Relaxed structures from a DFT study of Rh on Ga's site in GaAl3P4 (P-43m)

They can include metastable forms and reference structures, such as a clean host or a free molecule. Learned potentials proposed many of the starting structures, and made any amorphous part.

A periodic cell (Al36Ga11P48Rh, charge +1, atomic moments summing to 0.6 μB), relaxed in r2SCAN:
96
Lattice="5.4726 10.9453 5.4726 5.4726 5.4726 -10.9453 -5.4726 10.9453 -5.4726" pbc="T T T"
Al 0.039 13.696 -13.68
P 1.379 15.049 -12.293
P 4.1 23.262 -12.316
Rh 5.455 5.53 -10.958
Ga -0.008 10.97 -10.943
Al 2.747 13.676 -10.934
Ga 0.004 16.418 -10.934
Al 2.734 19.151 -10.948
Ga 5.471 21.889 -10.944
P 4.106 9.57 -9.584
P 1.374 12.314 -9.57
P -1.364 15.047 -9.572
P 4.103 15.055 -9.573
P 1.37 17.792 -9.574
P 4.096 20.528 -9.58
Al 2.739 5.515 -8.221
Al -0.01 8.225 -8.204
Al 5.454 8.187 -8.221
Al 2.739 10.938 -8.207
Al -2.743 10.989 -8.198
Al 0.013 13.691 -8.203
Al 5.467 13.681 -8.216
Al 2.732 16.422 -8.206
Al 8.17 16.41 -8.243
Al 0.004 19.159 -8.209
Al 5.46 19.158 -8.211
Al 2.735 21.9 -8.217
P 6.842 9.56 -6.863
P 9.553 17.75 -6.858
P 4.098 23.283 -6.859
P 4.106 6.842 -6.833
P 1.374 9.573 -6.84
P -1.352 12.316 -6.837
P 4.099 12.321 -6.847
P 1.37 15.062 -6.828
P 6.823 15.063 -6.849
P 4.09 17.8 -6.839
P 1.368 20.534 -6.845
P 6.833 20.522 -6.84
Al 2.741 2.754 -5.48
Ga 0.008 5.494 -5.475
Al 2.745 8.217 -5.465
Ga 0.018 10.944 -5.466
Ga 5.476 10.951 -5.491
Al -2.74 13.662 -5.492
Al 2.736 13.685 -5.468
Al 8.214 13.708 -5.51
Ga -0.013 16.425 -5.465
Ga 5.454 16.426 -5.474
Al 2.722 19.165 -5.468
Al 8.193 19.159 -5.466
Al -2.726 8.22 -5.43
P 9.652 15.107 -4.152
P 1.383 6.843 -4.096
P -1.339 9.575 -4.09
P 4.118 9.587 -4.105
P -4.103 12.215 -4.11
P 1.376 12.317 -4.098
P 6.858 12.339 -4.116
P -1.383 15.034 -4.101
P 4.096 15.06 -4.102
P 1.356 17.813 -4.078
P 6.825 17.797 -4.108
P 4.079 20.535 -4.092
Al 0.012 2.739 -2.744
Al -2.731 5.469 -2.731
Al 2.745 5.467 -2.732
Al 0.02 8.203 -2.721
Al -2.698 10.912 -2.701
Al 2.746 10.948 -2.736
Al 0.004 13.678 -2.734
Al 5.471 13.69 -2.748
Al 2.729 16.427 -2.73
Al -0.034 19.185 -2.719
P 1.367 4.099 -1.365
P -1.366 6.84 -1.368
P 4.103 6.849 -1.368
P 1.381 9.582 -1.365
P -1.362 12.321 -1.364
P 4.106 12.328 -1.375
P 1.366 15.056 -1.37
P 6.849 15.059 -1.39
P 4.091 17.807 -1.37
P 1.326 20.584 -1.278
Ga 0.002 5.473 0.002
Al 2.737 8.208 0.003
Ga 0 10.943 -0.001
Ga 5.471 10.954 -0.011
Al 2.736 13.687 -0.003
P 1.371 6.841 1.371
P 4.1 9.593 1.359
P 1.355 12.33 1.357
P 6.84 12.324 1.358
P 4.111 15.046 1.368
P 1.373 17.781 1.373
Al 2.732 5.467 2.732

A periodic cell (Al18Ga5P24Rh, atomic moments summing to 1.3 μB), relaxed in r2SCAN with forces of up to 0.14 eV/Å left:
48
Lattice="-5.4726 -5.4726 5.4726 -5.4726 5.4726 5.4726 -5.4726 0 -10.9453" pbc="T T T"
P -6.826 1.36 -6.849
Al -8.218 -2.725 -5.507
Ga -5.454 -0.006 -5.475
Al -8.199 2.717 -5.479
P -9.651 -4.12 -4.204
P -6.846 -1.372 -4.11
P -9.573 1.365 -4.107
Al -10.972 -2.738 -2.765
Al -13.696 0.003 -2.719
Al -8.212 -0.002 -2.738
Al -2.708 -0.004 -2.691
Al -10.944 2.733 -2.748
Al -5.468 2.727 -2.728
P -6.871 -4.11 -1.398
P -9.578 -1.39 -1.388
P -4.106 -1.378 -1.36
P -12.313 1.374 -1.374
P -6.845 1.369 -1.365
P -9.57 4.098 -1.38
P -15.032 -1.367 -1.338
Al -8.21 -2.74 -0.005
Ga -10.95 -0.011 -0.015
Ga -5.47 0.005 0.002
Al -8.207 2.741 0.005
P -9.552 -4.108 1.388
P -12.307 -1.387 1.362
P -6.846 -1.368 1.366
P -9.577 1.361 1.358
P -4.106 1.378 1.374
P -6.846 4.103 1.385
Al -5.462 -2.719 2.742
Al -13.715 -0.019 2.683
Al -8.207 0.003 2.736
Al -2.725 0.002 2.721
Al -10.949 2.73 2.726
Al -5.47 2.742 2.758
P -9.581 -1.363 4.102
P -4.102 -1.343 4.091
P -6.846 1.367 4.108
P -6.79 -4.075 4.177
Al -8.219 -2.714 5.49
Ga -10.966 -0.009 5.468
Ga -5.473 -0.004 5.471
Al -8.214 2.723 5.485
Rh -5.495 5.449 5.456
P -6.857 -1.344 6.846
P -6.843 4.1 6.838
P -9.601 1.358 6.851

A periodic cell (Al18Ga5P24Rh, charge +2), relaxed in HSE06:
48
Lattice="-5.4726 -5.4726 5.4726 -5.4726 5.4726 5.4726 -5.4726 0 -10.9453" pbc="T T T"
Al -8.211 0.067 -8.198
P -6.851 1.393 -6.817
Al -8.192 -2.721 -5.534
Ga -5.474 0 -5.444
Al -8.209 2.748 -5.41
P -9.633 -4.156 -4.166
P -6.861 -1.394 -4.107
P -9.57 1.354 -4.102
Al -10.997 -2.724 -2.731
Al -2.744 -0.053 -2.743
Al -8.2 -0.013 -2.735
Al -10.876 2.748 -2.742
Al -5.468 2.721 -2.728
P -6.86 -4.106 -1.399
P -9.564 -1.401 -1.394
P -4.13 -1.365 -1.371
P -12.294 1.393 -1.396
P -6.845 1.362 -1.369
P -9.577 4.118 -1.352
P -15.103 -1.298 -1.311
Al -8.206 -2.755 -0.004
Ga -10.919 -0.003 -0.023
Ga -5.492 0 0.014
Rh -0.006 0.006 0.007
Al -8.206 2.728 -0.005
P -1.326 -1.312 1.317
P -6.837 4.12 1.344
P -9.554 -4.105 1.389
P -12.283 -1.364 1.363
P -6.847 -1.399 1.384
P -9.568 1.363 1.361
P -4.122 1.395 1.393
Al -5.419 -2.724 2.721
Al -13.669 -0.055 2.735
Al -8.213 -0.013 2.725
Al -10.947 2.721 2.719
Al -5.54 2.751 2.736
P -9.551 -1.396 4.097
P -4.087 -1.352 4.083
P -6.845 1.354 4.096
P -6.781 -4.156 4.161
Ga -10.937 -0.004 5.433
Al -8.208 2.743 5.404
Al -8.219 -2.723 5.527
Ga -5.471 0.009 5.469
P -9.568 1.389 6.814
P -6.857 -1.348 6.857
Al -8.205 0.069 8.193

A periodic cell (Al18Ga5P24Rh, charge +1, net moment 1 μB), relaxed in HSE06:
48
Lattice="-5.4726 -5.4726 5.4726 -5.4726 5.4726 5.4726 -5.4726 0 -10.9453" pbc="T T T"
P -6.839 1.381 -6.831
Al -8.201 -2.743 -5.527
Ga -5.465 -0.002 -5.46
Al -8.189 2.759 -5.454
P -9.626 -4.184 -4.212
P -12.3 -1.363 -4.113
P -6.861 -1.389 -4.121
P -9.57 1.388 -4.113
Al -10.967 -2.767 -2.772
Al -8.207 0 -2.75
Al -13.63 0.052 -2.782
Al -10.915 2.789 -2.773
Al -2.736 -0.035 -2.716
Al -5.461 2.73 -2.728
P -6.865 -4.106 -1.399
P -9.566 -1.405 -1.412
P -4.134 -1.368 -1.367
P -14.993 -1.275 -1.368
P -12.278 1.399 -1.408
P -6.844 1.364 -1.369
P -9.569 4.114 -1.369
Al -8.207 -2.745 -0.003
Ga -10.918 -0.003 -0.035
Ga -5.495 -0.004 0.024
Al -8.206 2.735 -0.003
P -9.552 -4.106 1.391
P -12.279 -1.366 1.36
P -6.846 -1.404 1.405
P -1.421 -1.269 1.364
P -9.57 1.364 1.362
P -4.14 1.397 1.401
P -6.844 4.119 1.362
Al -13.678 -0.037 2.709
Al -8.208 0.001 2.743
Al -10.954 2.729 2.721
Al -5.451 -2.769 2.766
Al -2.784 0.054 2.776
Al -5.5 2.789 2.764
P -9.556 -1.386 4.112
P -4.116 -1.365 4.105
P -6.844 1.388 4.107
P -6.799 -4.181 4.212
Al -8.222 2.76 5.449
Al -8.218 -2.74 5.521
Ga -10.947 0.001 5.451
Ga -5.471 0.019 5.469
Rh -5.472 5.388 5.468
P -9.574 1.382 6.829

A periodic cell (Al18Ga5P24Rh, net moment 2 μB), relaxed in HSE06:
48
Lattice="-5.4726 -5.4726 5.4726 -5.4726 5.4726 5.4726 -5.4726 0 -10.9453" pbc="T T T"
P -6.874 1.391 -6.831
Al -8.229 -2.785 -5.481
Ga -5.499 0.001 -5.481
Al -8.227 2.795 -5.472
P -9.572 -4.203 -4.095
P -6.87 -1.389 -4.12
P -9.579 1.395 -4.116
P -4.114 1.369 -4.123
Al -10.949 -2.781 -2.757
Al -13.638 0.019 -2.772
Al -8.219 0.004 -2.754
Al -2.765 -0.02 -2.772
Al -10.936 2.792 -2.762
Al -5.484 -2.738 -2.744
P -9.577 -1.388 -1.397
P -4.122 -1.365 -1.38
P -12.289 1.391 -1.397
P -6.844 1.364 -1.381
P -9.572 4.108 -1.355
Al -8.207 -2.733 -0.003
Ga -10.931 0.002 -0.018
Ga -5.483 0 0.011
Al -8.206 2.728 -0.003
P -6.842 4.11 1.349
P -12.293 -1.363 1.372
P -6.835 -1.39 1.392
P -1.377 -1.26 1.374
P -9.571 1.366 1.374
P -4.127 1.389 1.389
Al -10.932 -2.737 2.736
Al -8.195 0.004 2.746
Al -5.466 -2.785 2.753
Al -13.649 -0.02 2.765
Al -2.777 0.021 2.766
Al -5.479 2.79 2.753
P -6.847 -4.206 4.095
P -9.546 -1.388 4.111
P -4.115 -1.392 4.113
P -12.301 1.369 4.116
P -6.836 1.395 4.109
Rh -5.471 -5.471 5.471
Al -8.188 -2.784 5.475
Ga -10.915 0.001 5.472
Ga -5.471 0.003 5.469
Al -8.187 2.795 5.465
P -6.827 -1.389 6.825
P -9.54 1.39 6.826
P -9.568 -1.263 9.563

A periodic cell (Al18Ga5P24Rh, charge -1, net moment 3 μB), relaxed in HSE06:
48
Lattice="-5.4726 -5.4726 5.4726 -5.4726 5.4726 5.4726 -5.4726 0 -10.9453" pbc="T T T"
P -6.84 1.37 -6.849
Al -8.22 -2.743 -5.463
Ga -5.47 0 -5.486
Al -8.221 2.746 -5.495
P -9.587 -4.109 -4.116
P -6.837 -1.364 -4.105
P -9.575 1.373 -4.107
P -12.304 4.111 -4.112
Al -10.935 -2.744 -2.753
Al -5.47 -2.731 -2.736
Al -8.21 0.006 -2.743
Al -2.722 0.021 -2.728
Al -10.962 2.743 -2.748
P -6.839 -4.1 -1.367
P -9.573 -1.364 -1.372
P -4.095 -1.37 -1.375
P -12.319 1.367 -1.367
P -6.84 1.372 -1.372
P -9.571 4.102 -1.38
Al -8.207 -2.73 -0.003
Ga -10.951 -0.002 -0.003
Ga -5.462 0.001 -0.004
Rh -0.001 0 -0.002
Al -8.208 2.744 -0.003
P -9.576 -4.101 1.361
P -12.32 -1.369 1.369
P -6.839 -1.363 1.364
P -9.575 1.371 1.366
P -4.095 1.369 1.362
P -6.844 4.104 1.372
Al -10.946 -2.731 2.729
Al -5.48 -2.743 2.746
Al -13.693 0.022 2.721
Al -8.204 0.005 2.736
Al -2.723 -0.016 2.723
Al -5.453 2.744 2.742
P -6.829 -4.109 4.109
P -9.577 -1.365 4.097
P -4.1 -1.37 4.101
P -6.841 1.374 4.101
Al -8.193 -2.743 5.456
Ga -10.943 -0.001 5.478
Ga -5.472 -0.006 5.469
Al -8.195 2.745 5.49
P -6.842 -1.368 6.839
P -9.577 1.37 6.844
Al -8.219 -0.015 8.216
P -9.586 -1.359 9.581

A periodic cell (Al18Ga5P24Rh, charge -2, net moment 2 μB), relaxed in HSE06:
48
Lattice="-5.4726 -5.4726 5.4726 -5.4726 5.4726 5.4726 -5.4726 0 -10.9453" pbc="T T T"
P -6.838 1.371 -6.85
P -9.592 -1.374 -6.823
Ga -5.465 0.006 -5.497
Al -8.218 2.772 -5.527
Al -8.247 -2.777 -5.449
P -9.636 -4.161 -4.178
P -6.846 -1.36 -4.123
P -9.577 1.405 -4.114
Al -10.917 -2.781 -2.792
Al -13.651 -0.013 -2.76
Al -8.224 0.013 -2.757
Al -10.992 2.776 -2.762
Al -5.484 -2.721 -2.736
Al -2.693 0.053 -2.693
P -6.85 -4.102 -1.372
P -9.587 -1.368 -1.381
P -4.091 -1.369 -1.384
P -14.979 -1.331 -1.429
P -12.306 1.374 -1.368
P -6.843 1.377 -1.383
P -9.562 4.105 -1.391
Al -8.207 -2.717 -0.001
Ga -10.955 0.001 0
Ga -5.458 0.001 -0.008
Al -8.208 2.75 -0.003
P -9.566 -4.102 1.366
P -12.323 -1.368 1.376
P -6.826 -1.366 1.376
P -1.433 -1.331 1.421
P -9.572 1.376 1.378
P -4.11 1.374 1.363
P -6.853 4.105 1.383
Al -10.933 -2.72 2.729
Al -13.722 0.052 2.686
Al -5.497 -2.78 2.784
Al -8.192 0.012 2.752
Al -2.763 -0.014 2.753
Al -5.424 2.777 2.756
P -9.57 -1.362 4.118
P -6.84 1.406 4.107
P -6.779 -4.159 4.171
Al -8.168 -2.777 5.443
Ga -10.951 0.006 5.49
Ga -5.472 0.002 5.468
Al -8.197 2.773 5.522
Rh -5.471 5.312 5.468
P -6.821 -1.373 6.816
P -9.578 1.371 6.844

A periodic cell (Al18Ga5P24Rh, charge -4), relaxed in HSE06:
48
Lattice="-5.4726 -5.4726 5.4726 -5.4726 5.4726 5.4726 -5.4726 0 -10.9453" pbc="T T T"
P -9.564 -1.367 -6.852
P -6.848 1.365 -6.869
Al -8.263 2.774 -5.562
Ga -5.47 0.016 -5.514
Al -8.282 -2.788 -5.421
P -9.644 -4.144 -4.146
P -6.833 -1.357 -4.126
P -9.58 1.392 -4.108
P -12.251 4.148 -4.142
Al -10.908 -2.776 -2.794
Al -8.23 0.003 -2.76
Al -11.033 2.758 -2.772
Al -5.482 -2.712 -2.721
Al -13.728 -0.066 -2.682
Al -2.659 0.071 -2.684
P -6.849 -4.106 -1.358
P -9.595 -1.353 -1.356
P -4.061 -1.375 -1.383
P -6.844 1.38 -1.391
P -9.576 4.088 -1.396
P -12.336 1.353 -1.342
Al -8.207 -2.709 0.003
Ga -10.977 -0.002 0.021
Ga -5.438 0 -0.028
Al -8.209 2.756 -0.003
P -4.079 1.354 1.337
P -9.572 -4.106 1.36
P -12.354 -1.374 1.375
P -6.815 -1.348 1.354
P -9.574 1.38 1.387
P -6.841 4.085 1.391
Al -10.939 -2.71 2.717
Al -2.684 -0.069 2.672
Al -13.754 0.071 2.678
Al -5.502 -2.778 2.785
Al -8.187 0.003 2.755
Al -5.383 2.755 2.767
P -6.772 -4.139 4.136
P -9.584 -1.358 4.119
P -6.838 1.392 4.105
P -4.154 4.142 4.129
Al -8.132 -2.785 5.414
Ga -10.95 0.013 5.509
Ga -5.469 -0.026 5.467
Rh -5.471 5.455 5.464
Al -8.151 2.778 5.558
P -6.845 -1.363 6.841
P -9.566 1.364 6.857

A periodic cell (Al18Ga5P24Rh, charge -3, net moment 1 μB), relaxed in HSE06:
48
Lattice="-5.4726 -5.4726 5.4726 -5.4726 5.4726 5.4726 -5.4726 0 -10.9453" pbc="T T T"
P -6.864 1.38 -6.858
P -9.58 -1.388 -6.833
Ga -10.937 -0.012 -5.478
Ga -5.484 0.02 -5.513
Al -8.25 2.806 -5.546
Al -8.257 -2.797 -5.43
P -9.579 -4.154 -4.094
P -12.292 -1.383 -4.12
P -6.844 -1.355 -4.126
P -9.579 1.413 -4.115
Al -10.905 -2.787 -2.778
Al -8.227 0.018 -2.763
Al -11.011 2.795 -2.775
Al -5.48 -2.711 -2.73
Al -13.674 -0.051 -2.724
Al -2.707 0.057 -2.732
P -9.585 -1.351 -1.368
P -4.081 -1.362 -1.387
P -12.312 1.372 -1.368
P -6.842 1.381 -1.388
P -9.569 4.103 -1.385
P -6.816 -4.095 -1.339
Al -8.201 -2.708 0.001
Rh -16.394 -0.003 0.011
Ga -10.957 0.014 0.008
Ga -5.447 0.008 -0.012
Al -8.206 2.756 -0.004
P -9.587 -4.093 1.341
P -12.328 -1.36 1.378
P -6.815 -1.358 1.373
P -1.354 -1.287 1.355
P -9.564 1.383 1.386
P -4.092 1.369 1.359
P -6.84 4.099 1.376
Al -10.931 -2.71 2.725
Al -2.729 -0.052 2.717
Al -13.694 0.061 2.728
Al -5.495 -2.801 2.782
Al -8.179 0.014 2.759
Al -5.402 2.784 2.761
P -6.806 -4.188 4.108
P -9.556 -1.366 4.121
P -6.829 1.408 4.111
Al -8.135 -2.806 5.424
Ga -10.92 0.012 5.507
Al -8.163 2.801 5.535
P -9.541 1.374 6.85
P -9.59 -1.292 9.564

A periodic cell (Al18Ga5P24Rh), relaxed in HSE06 with forces of up to 0.12 eV/Å left:
48
Lattice="-5.4726 -5.4726 5.4726 -5.4726 5.4726 5.4726 -5.4726 0 -10.9453" pbc="T T T"
P -6.835 1.376 -6.847
Al -8.211 -2.77 -5.508
Ga -5.458 0.001 -5.478
Al -8.173 2.78 -5.494
P -9.642 -4.237 -4.279
P -12.27 -1.381 -4.141
P -6.859 -1.376 -4.132
P -9.566 1.422 -4.125
Al -10.936 -2.815 -2.82
Al -5.493 -2.737 -2.751
Al -13.575 0.043 -2.818
Al -8.217 0.013 -2.762
Al -10.948 2.83 -2.798
Al -2.723 -0.012 -2.681
P -6.866 -4.112 -1.397
P -9.57 -1.412 -1.427
P -4.144 -1.366 -1.368
P -14.899 -1.238 -1.418
P -12.264 1.413 -1.418
P -6.842 1.365 -1.37
P -9.557 4.117 -1.385
Al -8.208 -2.74 -0.003
Ga -10.918 -0.001 -0.048
Ga -5.498 -0.005 0.039
Al -8.207 2.739 -0.003
P -9.548 -4.112 1.395
P -12.273 -1.361 1.36
P -6.847 -1.413 1.424
P -1.503 -1.225 1.413
P -9.573 1.366 1.365
P -4.161 1.412 1.413
P -6.855 4.12 1.375
Al -10.926 -2.735 2.742
Al -13.693 -0.009 2.675
Al -5.478 -2.814 2.813
Al -8.2 0.015 2.757
Al -2.839 0.046 2.81
Al -5.468 2.833 2.793
P -9.557 -1.377 4.124
P -4.14 -1.383 4.133
P -6.846 1.422 4.12
P -6.789 -4.224 4.273
Al -8.211 -2.765 5.509
Ga -10.949 0.005 5.472
Ga -5.468 0.029 5.468
Al -8.233 2.788 5.489
Rh -5.475 5.247 5.457
P -9.572 1.382 6.843

A periodic cell (Al18Ga5P24Rh, charge -1, net moment 1 μB), relaxed in HSE06:
48
Lattice="-5.4726 -5.4726 5.4726 -5.4726 5.4726 5.4726 -5.4726 0 -10.9453" pbc="T T T"
P -6.869 1.396 -6.826
Al -8.254 -2.821 -5.459
Ga -5.496 0.002 -5.485
Al -8.222 2.827 -5.504
P -9.633 -4.258 -4.167
P -6.881 -1.383 -4.127
P -9.584 1.433 -4.121
Al -10.926 -2.82 -2.794
Al -13.581 0.021 -2.831
Al -8.234 0.018 -2.764
Al -10.972 2.829 -2.767
Al -5.492 -2.728 -2.746
Al -2.735 0.018 -2.732
P -14.943 -1.23 -1.467
P -6.835 -4.102 -1.364
P -9.584 -1.391 -1.406
P -4.123 -1.359 -1.386
P -12.285 1.396 -1.401
P -6.847 1.367 -1.381
P -9.564 4.117 -1.365
Al -8.207 -2.724 -0.002
Ga -10.937 0.005 -0.023
Ga -5.477 0.003 0.015
Al -8.208 2.74 -0.003
P -9.581 -4.102 1.358
P -12.291 -1.358 1.38
P -6.828 -1.392 1.402
P -9.569 1.368 1.376
P -4.133 1.393 1.395
P -6.852 4.119 1.359
P -1.468 -1.222 1.456
Al -10.925 -2.728 2.74
Al -13.681 0.018 2.725
Al -5.489 -2.824 2.788
Al -8.182 0.019 2.758
Al -2.832 0.021 2.825
Al -5.445 2.828 2.758
P -9.535 -1.382 4.12
P -4.146 -1.408 4.146
P -6.831 1.432 4.115
P -6.786 -4.259 4.165
Al -8.164 -2.82 5.454
Ga -10.919 0.004 5.477
Ga -5.471 0.017 5.469
Al -8.191 2.827 5.499
Rh -5.469 5.247 5.466
P -6.797 -1.407 6.791
P -9.544 1.395 6.821

A periodic cell (Al18Ga5P24Rh, charge +2), relaxed in DD-RSH-CAM:
48
Lattice="-5.4726 -5.4726 5.4726 -5.4726 5.4726 5.4726 -5.4726 0 -10.9453" pbc="T T T"
Al -8.205 0.068 -8.203
P -6.857 1.399 -6.817
Al -8.198 -2.726 -5.536
Ga -5.476 0.001 -5.442
Al -8.215 2.753 -5.41
P -9.639 -4.16 -4.171
P -6.867 -1.4 -4.106
P -9.567 1.356 -4.1
Al -11 -2.728 -2.736
Al -2.738 -0.053 -2.738
Al -8.2 -0.014 -2.735
Al -5.467 2.72 -2.728
Al -10.875 2.753 -2.747
P -6.866 -4.105 -1.405
P -9.562 -1.408 -1.399
P -4.129 -1.368 -1.373
P -12.295 1.399 -1.403
P -6.847 1.363 -1.371
P -9.575 4.117 -1.353
P -15.111 -1.291 -1.304
Al -8.206 -2.757 -0.004
Ga -10.919 -0.003 -0.027
Ga -5.492 0 0.017
Al -8.206 2.729 -0.005
P -1.319 -1.306 1.311
P -6.839 4.119 1.346
P -9.548 -4.104 1.395
P -12.284 -1.367 1.365
P -6.848 -1.406 1.39
P -9.565 1.364 1.363
P -4.12 1.401 1.401
Al -5.417 -2.728 2.726
Al -13.674 -0.055 2.729
Al -8.212 -0.014 2.726
Al -10.948 2.72 2.718
Al -5.54 2.757 2.741
P -9.545 -1.402 4.096
P -4.081 -1.352 4.078
P -6.847 1.356 4.093
P -6.775 -4.161 4.167
Ga -10.936 -0.003 5.431
Al -8.202 2.749 5.404
Rh -5.479 -5.464 5.48
Al -8.214 -2.728 5.529
Ga -5.471 0.007 5.469
P -9.562 1.395 6.814
P -6.864 -1.348 6.863
Al -8.211 0.069 8.199

A periodic cell (Al18Ga5P24Rh, charge +1, net moment 1 μB), relaxed in DD-RSH-CAM:
48
Lattice="-5.4726 -5.4726 5.4726 -5.4726 5.4726 5.4726 -5.4726 0 -10.9453" pbc="T T T"
P -6.844 1.385 -6.831
Al -8.205 -2.747 -5.529
Ga -5.466 -0.003 -5.458
Al -8.193 2.763 -5.456
P -9.63 -4.187 -4.215
P -12.303 -1.364 -4.109
P -6.867 -1.395 -4.12
P -9.567 1.392 -4.111
Al -10.969 -2.77 -2.775
Al -8.208 0 -2.751
Al -13.632 0.052 -2.781
Al -10.916 2.794 -2.777
Al -2.732 -0.035 -2.712
Al -5.461 2.729 -2.728
P -6.87 -4.105 -1.405
P -9.564 -1.411 -1.417
P -4.132 -1.371 -1.37
P -14.996 -1.268 -1.365
P -12.279 1.404 -1.414
P -6.846 1.365 -1.371
P -9.567 4.112 -1.37
Al -8.207 -2.747 -0.003
Ga -10.918 -0.004 -0.037
Ga -5.495 -0.005 0.027
Al -8.206 2.734 -0.003
P -9.547 -4.106 1.396
P -12.281 -1.369 1.362
P -6.848 -1.41 1.411
P -1.418 -1.261 1.362
P -9.568 1.365 1.364
P -4.139 1.402 1.407
P -6.845 4.116 1.364
Al -13.683 -0.038 2.704
Al -8.207 0.001 2.744
Al -10.955 2.729 2.72
Al -5.449 -2.773 2.77
Al -2.782 0.054 2.775
Al -5.498 2.794 2.769
P -9.55 -1.391 4.111
P -4.113 -1.367 4.102
P -6.846 1.391 4.105
P -6.795 -4.184 4.216
Ga -10.947 0.001 5.449
Al -8.215 -2.743 5.523
Ga -5.471 0.019 5.469
Al -8.217 2.765 5.45
Rh -5.472 5.391 5.468
P -9.57 1.386 6.829

A periodic cell (Al18Ga5P24Rh, net moment 2 μB), relaxed in DD-RSH-CAM:
48
Lattice="-5.4726 -5.4726 5.4726 -5.4726 5.4726 5.4726 -5.4726 0 -10.9453" pbc="T T T"
P -6.877 1.395 -6.833
Al -8.23 -2.788 -5.48
Ga -5.5 0 -5.481
Al -8.229 2.798 -5.474
P -9.569 -4.205 -4.091
P -6.873 -1.393 -4.118
P -9.577 1.399 -4.114
Al -10.947 -2.783 -2.759
Al -13.635 0.019 -2.774
Al -8.22 0.004 -2.755
Al -2.767 -0.019 -2.774
Al -10.937 2.795 -2.764
Al -5.484 -2.738 -2.744
P -6.83 -4.101 -1.358
P -9.575 -1.392 -1.4
P -4.119 -1.368 -1.382
P -12.291 1.395 -1.401
P -6.846 1.366 -1.383
P -9.569 4.105 -1.357
Al -8.207 -2.734 -0.003
Ga -10.932 0.002 -0.019
Ga -5.482 0 0.012
Al -8.206 2.727 -0.003
P -9.585 -4.101 1.351
P -12.296 -1.366 1.375
P -6.838 -1.394 1.395
P -1.381 -1.257 1.378
P -9.569 1.367 1.377
P -4.125 1.393 1.393
P -6.845 4.107 1.351
Al -10.932 -2.737 2.736
Al -8.195 0.004 2.747
Al -5.468 -2.788 2.754
Al -13.648 -0.019 2.767
Al -2.78 0.022 2.768
Al -5.477 2.793 2.755
P -6.851 -4.208 4.092
P -9.542 -1.391 4.109
P -4.114 -1.396 4.111
P -6.838 1.399 4.107
Rh -5.472 -5.47 5.472
Al -8.186 -2.786 5.474
Ga -10.914 0.001 5.473
Ga -5.471 0.003 5.469
Al -8.185 2.797 5.466
P -6.828 -1.394 6.827
P -9.536 1.394 6.829
P -9.564 -1.26 9.56

A periodic cell (Al18Ga5P24Rh, charge -1, net moment 3 μB), relaxed in DD-RSH-CAM:
48
Lattice="-5.4726 -5.4726 5.4726 -5.4726 5.4726 5.4726 -5.4726 0 -10.9453" pbc="T T T"
P -6.843 1.37 -6.858
Al -8.223 -2.745 -5.463
Ga -5.466 0.005 -5.492
Al -8.22 2.743 -5.501
P -9.578 -4.1 -4.107
P -6.838 -1.365 -4.113
P -9.571 1.379 -4.103
Al -10.933 -2.744 -2.756
Al -5.477 -2.729 -2.735
Al -13.691 -0.018 -2.724
Al -8.212 0.001 -2.746
Al -2.718 0.024 -2.728
Al -10.967 2.743 -2.75
P -6.846 -4.1 -1.369
P -9.579 -1.364 -1.371
P -4.085 -1.378 -1.382
P -12.32 1.37 -1.368
P -6.843 1.376 -1.383
P -9.567 4.095 -1.384
Al -8.206 -2.725 -0.003
Ga -10.955 0.001 0.006
Ga -5.459 0.001 -0.015
Al -8.207 2.741 -0.003
P -9.569 -4.099 1.362
P -12.327 -1.377 1.375
P -6.834 -1.362 1.365
P -9.572 1.377 1.377
P -4.096 1.37 1.363
P -6.848 4.095 1.378
Al -10.939 -2.729 2.729
Al -5.482 -2.745 2.747
Al -13.696 0.023 2.72
Al -8.203 0.002 2.739
Al -2.725 -0.018 2.718
Al -5.449 2.744 2.744
P -6.837 -4.099 4.101
P -9.576 -1.365 4.106
P -4.098 -1.369 4.096
P -6.843 1.378 4.098
P -4.105 4.104 4.103
Rh -5.473 -5.471 5.471
Al -8.192 -2.745 5.457
Ga -10.948 0.004 5.484
Ga -5.47 -0.004 5.469
Al -8.196 2.743 5.495
P -6.845 -1.367 6.841
P -6.84 4.102 6.839
P -9.572 1.369 6.851

A periodic cell (Al18Ga5P24Rh, charge -2, net moment 2 μB), relaxed in DD-RSH-CAM:
48
Lattice="-5.4726 -5.4726 5.4726 -5.4726 5.4726 5.4726 -5.4726 0 -10.9453" pbc="T T T"
P -6.838 1.373 -6.857
P -9.591 -1.377 -6.825
Ga -5.465 0.006 -5.5
Al -8.214 2.769 -5.528
Al -8.247 -2.774 -5.444
P -9.633 -4.154 -4.171
P -6.846 -1.36 -4.12
P -9.574 1.409 -4.111
Al -10.913 -2.777 -2.79
Al -13.65 -0.014 -2.761
Al -8.223 0.014 -2.757
Al -10.992 2.771 -2.755
Al -5.483 -2.719 -2.735
Al -2.694 0.06 -2.696
P -6.85 -4.098 -1.372
P -9.584 -1.367 -1.38
P -4.085 -1.37 -1.388
P -14.973 -1.346 -1.439
P -12.312 1.375 -1.366
P -6.845 1.38 -1.386
P -9.558 4.102 -1.394
Al -8.207 -2.716 -0.001
Ga -10.956 0.001 0.003
Ga -5.457 0.001 -0.011
Al -8.208 2.749 -0.003
P -9.567 -4.098 1.366
P -12.329 -1.369 1.381
P -6.829 -1.364 1.375
P -1.439 -1.345 1.431
P -9.57 1.379 1.381
P -4.103 1.375 1.361
P -6.858 4.102 1.387
Al -10.934 -2.719 2.728
Al -13.721 0.059 2.689
Al -5.423 2.772 2.749
Al -5.501 -2.776 2.782
Al -8.193 0.013 2.752
Al -2.764 -0.016 2.754
P -9.57 -1.362 4.115
P -6.842 1.41 4.105
P -6.781 -4.153 4.164
Al -8.167 -2.775 5.438
Ga -10.951 0.005 5.492
Ga -5.472 0.002 5.468
Al -8.201 2.769 5.523
Rh -5.471 5.299 5.468
P -6.823 -1.377 6.819
P -9.578 1.373 6.851
